CuPdCo8Ni (Cm) by GGA-PBEsol -> atomic volume 10.9 Å3/atom
Cd3MgSeTe3 (Pm, #6) by r2SCAN meta-GGA -> density 5.161 g/cm³, avg. NN distance rNN 2.728 Å, a-axis length 7.852 Å, b-axis length 4.550 Å, unit-cell edge length c 7.856 Å, conventional unit cell angle β 109.3 °
Ag6Pd7 (R-3m, #166), neutral v_{Ag} (8-fold site), 52 atoms/cell by r2SCAN meta-GGA -> average outward displacement of the defect's nearest neighbors -0.084 Å, largest atomic shift in the host crystal 0.268 Å
rock-salt ZrN, C_{N}, 1 of 16 replaced by GGA-PBEsol -> substitution energy 1.72 eV
In2Ga2P3As (Amm2), Si substituting for In, 1 in 8 by r2SCAN meta-GGA -> computed largest energy gap near the Fermi level 0.988 eV, computed HOMO-LUMO energy gap ΔEHL 0.000 eV
Ge2Si3C3 (Pm, #6) by r2SCAN meta-GGA -> a-axis length 4.795 Å, b-axis length 3.130 Å, unit-cell edge length c 6.940 Å
TiNb2Ta4C7 (Cm, #8), neutral Ta_{Nb} (site 2 of 2), 42 atoms/cell by r2SCAN meta-GGA (remark: doubtful) -> electronic density of states near the Fermi level (within about 0.4 eV) 0.326 states/eV per atom
CuLi2As (P-3m1, #164), Na_{Li}, 1 of 36 replaced by r2SCAN+SOC (remark: doubtful: it includes the strain energy of another functional's geometry) -> substitution energy 0.71 eV